Simulation summary

With PBEsol on HSE06 geometries, we obtain for Ti on Ge's site in α-quartz GeO2 (P3121) (charge +1, spin 1/2, about C1 symmetry, nucleus: Ge with 4 O at 1.73 to 1.75 Å, 3.64 Å from the atom with the most spin) (remark: a lower, rearranged state exists) a CQ(⁷³Ge) of -14.4 MHz and a spin density integrated over the atom's Voronoi cell of 0.000 electrons.
With ωB97M-V//ωB97X-D3(BJ), we obtain for the gas-phase dissociation Ga(NH2)(NHtBu)2⁻ → Ga(NHtBu)2⁻ + NH2 (remark: not checked against measurements; the ion is at best metastable) a dissociation energy at 0 K of 2.05 eV.
With r²SCAN on HSE06 geometries, we obtain for the vacancy-Ca pair (v_Al–Ca_Al) in alpha-Al2O3 (charge -3, spin 1/2, about C1 symmetry, nucleus: O with 2 Al at 1.79 to 1.83 Å and 1 Ca at 2.07 Å, with the most spin) a ¹⁷O quadrupole coupling constant of -11.3 MHz and a spin density integrated over the atom's Voronoi cell of 0.617 electrons.
With r²SCAN+rVV10, we obtain for the etch step (*N)2(*NH)SiH + HF(g) + NH3(g) → (*N)(*NH)SiHF + *NH + NH3(g) (HF breaking the Si-N back bond (to *N), with NH3 as the proton's relay) on β-Si3N4(0001) with 6.0 Si-H and 6.0 NH per nm² (1.50 nm² cell) (remark: this method missed its lab check on barriers) a forward barrier from the adsorbed state of 1.08 eV, an E(TS) − E(separated reactants) of -0.11 eV and a reverse activation energy relative to the adsorbed products of 0.31 eV.
Calculations on a Si atom (bonded to 4 F, and to O of the surface) of intact adsorbed SiF4 on clean monoclinic HfO2(-111) slab (surface coverage 0.76 nm⁻²) with r²SCAN ΔSCF on r²SCAN+rVV10 geometries (remark: its lab check passed, but had no case like this; at best metastable, as a reacted form is lower) yield a binding energy Eb of the silicon 2p3/2 level with respect to the vacuum level of the surface without adsorbates (calibrated to one measured line) of 108.93 eV.
With DD-RSH-CAM, we obtain for Y-site Li in YAG (Al5Y3O12) (Ia-3d) (remark: this charge state isn't settled) a shortest Li–O separation, defect charge +4 of 1.95 Å and a Δr(Li) from the lattice site, q = +4 of 0.75 Å.
With PBEsol on HSE06 geometries, we obtain for the Ti-Sc pair (Ti_Hf–Sc_Hf) in ordered Hf0.5Zr0.5O2 (Pc) (polar orthorhombic phase, Hf and Zr in alternate (001) planes, charge 0, spin 1/2, about C1 symmetry, nucleus: O with 1 Ti at 1.86 Å, 1 Zr at 2.26 Å and 1 Hf at 2.41 Å, 2.4 Å from the atom with the most spin) (remark: a lower, rearranged state exists; the sign means little, as η is near 1) a ¹⁷O quadrupole coupling constant of 2.47 MHz.
With HSEsol, we obtain for the S-Li pair (S_N–Li_Ga) in hexagonal GaN (charge-state-specific ground-state geometry) (remark: not checked against measurements) a P_min (q = 0), lowest principal value of the elastic dipole tensor Pij (P > 0 for expansion) of 11.6 eV, a second-largest principal component of the elastic dipole tensor for charge state 0 (positive if the defect expands the lattice) of 15.7 eV and a maximum eigenvalue of the elastic dipole tensor Pij for q = 0 (positive = expansive) of 16.9 eV.
With r²SCAN+rVV10, we obtain for the band of the symmetric N-C stretch of CH3 bonded to N (one mode per cell) at the reacting site before the step NMe2* → NMe* + CH3* (earlier: NMe2 is adsorbed alone) on bare Ru(0001) (1.0 nm² cell) a mean bond length ⟨r⟩ of the stretching bonds of 1.464 Å and a longitudinal Cartesian force constant between the bonded atoms of 18.3 eV/Å².
Calculations on an N atom (in C8H25HfN4; bonded to 2 C and Hf; one of 3 alike) of reacted Hf(NMe2)4 (split into C6H18HfN3 (on O) and C2H7N (with H from the slab, with no bond to the surface)) on (10-10)-oriented AlN whose outermost Al atoms each carry one OH and whose outermost N atoms each carry one H (surface coverage 1.08 nm⁻²) with PBEsol ΔSCF on r²SCAN+rVV10 geometries (remark: its lab check passed, but had no case like this; the surface is metastable, as it has a lower form; other products may be lower) yield a binding energy Eb of the nitrogen 1s level with respect to the vacuum level of the surface without adsorbates (calibrated to one measured line) of 401.80 eV and a N 1s BE shift from the substrate signal of -0.07 eV.
With ωB97X-D3(BJ), we obtain for the reactant complex of the gas-phase oxidative addition Mo(EtCp)2 + Si2H6 → Mo(EtCp)2(SiH3)2 (triplet state) an entropy difference ΔS vs. free reactants (298 K, 1 bar) of -142.7 J/(mol K), a net Hirshfeld charge on the first reactant moiety of 0.03 e and a summed atomic spin populations Σρ_spin of the reactant 1 fragment of 1.98.
Calculations on the surface reaction Ir(acac)3(ads) → Ir(acac)2(ads) + acac(ads) on Ir(111) at an initial Zn coverage of 15.5 nm⁻² (1.61 nm² cell, acac: acetylacetonate) with harmonic transition-state theory on r²SCAN+rVV10//rev-vdW-DF2 (remark: the same calculation in rev-vdW-DF2 missed its lab check on clean surfaces' barriers; may be too fast, as any rise to the separated fragments isn't counted) yield a base-10 logarithm of the forward reaction rate constant in s⁻¹ at 200 °C of -6.2, a base-10 logarithm of the forward reaction rate constant in s⁻¹ at 300 °C of -3.1, a base-10 logarithm of the forward reaction rate constant in s⁻¹ at 400 °C of -0.9 and a base-10 logarithm of the reactive sticking coefficient at 300 °C of -16.3.
Calculations on Zr-site Pd in monoclinic ZrO2 (P2_1/c) (charge -3, spin 1/2, about C1 symmetry, nucleus: Zr with 7 O at 1.96 to 2.31 Å, 3.69 Å from the atom with the most spin) with PBEsol on HSE06 geometries (remark: hardly checked against measurements for such a metal; the isotropic part lacks core polarization) yield a ⁹¹Zr dipolar hyperfine term T (A∥ = a_iso + 2T) of 0.83 MHz.
Calculations on an extra Co atom in amorphous Ta3N5 (Fermi level at mid-gap) with HSE06 on r²SCAN geometries (remark: not checked against measurements; a learned potential made the glass) yield an energetically favored charge state of 2 e.
Calculations on the vacancy-Li pair (v_O–Li_Ga) in β-Ga2O3 (C2/m) (O site with 3 Ga neighbours at a mean 1.91 Å and Ga site with 6 O neighbours at a mean 2.00 Å, magnetic moment 1 μ_B at q = -1 and 0 μ_B at q = -2, metastable configuration at q = -2) with DFT-r2SCAN (remark: one charge is never the lowest (negative U); such energies were too low in their lab check) yield a vertical absorption energy for exciting an electron from the defect at charge -2 to the conduction band of 2.05 eV.
With LAK on r²SCAN geometries, we obtain for an O atom (bonded to 1 Ga and 2 Zn at 1.84 to 1.95 Å) in amorphous gallium-zinc oxide (2:1 Ga:Zn) (undefected host, quenched structure no. 4) (remark: such values missed their lab check; a learned potential made the glass) a ¹⁷O NMR quadrupolar coupling parameter C_Q of 5.05 MHz.